DFT results

* Sc5InN6 (space group P2/m), neutral point defect V_Sc (site 2 of 3), 24-atom cell: GGA-PBE (remark: doubtful: the moment doesn't fit the electron count, so bands are partly filled on this k-mesh) total spin magnetic moment of the cell 0.770 μ_B, maximum site-projected spin moment 0.240 μ_B
* ordered Ga0.5Al0.5P (space group P3m1), neutral point defect V_Ga, 36-atom cell: GGA-PBE total spin magnetic moment of the cell 1.073 μ_B, maximum site-projected spin moment 0.173 μ_B
* ordered Na0.5Li0.5NbO3 (space group R3), neutral point defect Li_i, 40-atom cell: BLYP (remark: doubtful) total spin magnetic moment of the cell 0.068 μ_B, maximum site-projected spin moment 0.006 μ_B
* ScInO3 (space group R-3), point defect Ti_Sc, 25% Ti: GGA-PBE (remark: doubtful: the moment doesn't fit the electron count, so bands are partly filled on this k-mesh) total spin magnetic moment of the cell 0.756 μ_B, maximum site-projected spin moment 0.393 μ_B
* CrSiTe3 (space group R-3), point defect Bi_Si, 1 in 6: PBE+D3(BJ) (remark: doubtful: the moment doesn't fit the electron count, so bands are partly filled on this k-mesh) total spin magnetic moment of the cell 17.88 μ_B, maximum site-projected spin moment 2.845 μ_B
* In4P3As (space group R3m), Ge substituting for As, 1 in 4: revPBE+D3(BJ) (remark: doubtful: the moment doesn't fit the electron count, so bands are partly filled on this k-mesh) total spin magnetic moment of the cell 0.559 μ_B, maximum site-projected spin moment 0.106 μ_B
* InF3 (space group R-3c), point defect Sn_In, 12.5% Sn: GGA-PBEsol (remark: doubtful) total spin magnetic moment of the cell 0.407 μ_B, maximum site-projected spin moment 0.050 μ_B
* WMoSe4, neutral Mo vacancy in a sheet, 36-atom cell: RPBE total spin magnetic moment of the cell 2 μ_B, maximum site-projected spin moment 0.199 μ_B
* boron nitride (space group F$\bar{4}$3m, cubic), Zn replacing B, substitution level 1/27: LDA+U (remark: doubtful) total spin magnetic moment of the cell 0.409 μ_B, maximum site-projected spin moment 0.035 μ_B
* CrF2 (space group P21/c), O substituting for F, under -1.2% of biaxial strain in the (100) plane, 4.17% O: GGA-PBE total spin magnetic moment of the cell 47 μ_B, maximum site-projected spin moment 4.053 μ_B
* NaCdO2 (space group R-3m), Mn substituting for Cd, 25% Mn: PW91 total spin magnetic moment of the cell 1.156 μ_B, maximum site-projected spin moment 2.208 μ_B
* Ga4TeSe2S (space group P3m1), Ge substituting for Ga (site 2 of 4), 1 in 16: r2SCAN+D3(BJ) (remark: doubtful: the moment doesn't fit the electron count, so bands are partly filled on this k-mesh) total spin magnetic moment of the cell 0.556 μ_B, maximum site-projected spin moment 0.121 μ_B
* Cs2BiSbO4 (space group C2), point defect N_O (next to 1 Sb), 25% N: GGA-PBE total spin magnetic moment of the cell 1 μ_B, maximum site-projected spin moment 0.317 μ_B
* rhombohedral BiAlO3 (space group R3c), Cd substituting for Al, 1 in 8: GGA-PBE total spin magnetic moment of the cell 1 μ_B, maximum site-projected spin moment 0.204 μ_B
* R-phase BiFeO3, point defect Mn_Fe, 1 in 6: GGA-PBEsol total spin magnetic moment of the cell 0.997 μ_B, maximum site-projected spin moment 3.638 μ_B
* ordered CdS0.5Se0.5 (space group R3m), point defect Sb_Se, 14.3% Sb: r2SCAN+D3(BJ) total spin magnetic moment of the cell 1 μ_B, maximum site-projected spin moment 0.219 μ_B